At the MACE-MPA-0 (machine-learned potential) level, a neutral oxygen vacancy (site 4 of 5) in Ba<sub>2</sub>O<sub>6</sub>ScTa (space group #25) (30-atom supercell, elemental reference states) shows a ΔE<sub>f</sub> of 6.4 eV.
According to PET-OMat-S (machine-learned potential), a neutral cobalt vacancy in CoSSb (space group #198) (24-atom supercell, elemental reference states) has a ΔE<sub>f</sub> of 1.9 eV.
According to RPBE, a neutral tantalum interstitial in Na<sub>2</sub>NbO<sub>6</sub>Ta (space group #146) (40-atom supercell, elemental reference states) (remark: doubtful: it includes the strain energy of another functional's geometry) has a ΔE<sub>f</sub> of 3.0 eV.
At the MACE-MPA-0 (machine-learned potential) level, a neutral germanium-on-silicon antisite defect (next to 4 Ge) in Ge<sub>5</sub>Si<sub>2</sub> (space group #2) (Ge-rich environment, 28 atoms per supercell) shows a ΔE<sub>f</sub> of 0.0 eV.
At the PET-MAD-S 1.6 (machine-learned potential) level, a neutral selenium vacancy (site 2 of 3) in MoNbSe<sub>3</sub>Te (space group #156) (biaxial ε<sub>∥</sub> = +0.8%, (0001) plane in the ordered lattice's basis, cell size 24 atoms, μ<sub>i</sub> at pure-element values) (remark: doubtful: it includes the strain energy of another functional's geometry) shows a ΔE<sub>f</sub> of 2.9 eV.
At the PBE level, a neutral N interstitial in HfZrN2 (space group P-6m2) (36-atom cell, from the pure elements) shows a ΔE<sub>f</sub> of 3.0 eV.
According to PBEsol, a neutral interstitial hydrogen atom in GaInPSb (space group #17) (32-atom supercell, elemental reference states) (remark: doubtful: it includes the strain energy of another functional's geometry) has a ΔE<sub>f</sub> of 0.5 eV.
At the MACE-MPA-0 (machine-learned potential) level, a neutral chlorine vacancy (next to 2 Br, 4 Cl, 4 Cs and 4 Rb) in BrCl<sub>3</sub>Cs<sub>2</sub>Rb<sub>2</sub> (space group #25) (+0.8% equibiaxial strain parallel to (100) ({110} of the underlying tetragonal lattice), 32-atom simulation cell, pure elements as reservoirs) shows a ΔE<sub>f</sub> of 3.4 eV.